First-principles data

r²SCAN+rVV10 run on α-cristobalite SiO2(101) with 4.9 single silanols per nm², band of the Mo-Cl stretch of Cl bonded to Mo (one mode per cell) at the reacting site before the step O-MoCl3(OH)* + H2O → O-MoCl2(OH)2* + HCl (earlier: MoCl5 binds at O-H and loses Cl as HCl, then H2O replaces the grafted group's Cl with OH, releasing HCl), 1.6 nm² cell (remark: such values missed their lab check in r2SCAN+rVV10; less sure, as it couples to atoms that were held) finished: ω_harm = 411 cm^-1, harmonic frequency with H replaced by D = 414 cm^-1